{"compound": "diamond cubic Si", "space_group": "Fd-3m", "system": "B–vacancy pair (Va_Si–B_Si), charge -1, spin 1, about C3v symmetry, nucleus: Si with 4 Si at 2.36 to 2.37 Å, 3.99 Å from the atom with the most spin, mean of 6 alike", "method": "PBEsol on HSE06 geometries", "net spin on the atom (in its Voronoi cell) [electrons]": 0.031}